Q: What does HSE06 give for F on O's site next to a vacancy of O in α-quartz SiO2 (P3221) (remark: F_O–v_O(+3) may not be converged)?
A: The M_tot (q = +3) is 0 Bohr magnetons.

Task: estimate the r²SCAN result for the Ba2Nd2Cu2Ti2O11 (112) surface (P4/mmm, tetragonal) (terminated by Cu over O (out of TiO2), a half layer of Ba2O2, 2 O, TiO (out of TiO2) and Nd2O).
Answer: surface relaxation Δz of the outer Cu atoms (relative to the slab center, outward positive) -0.60 Å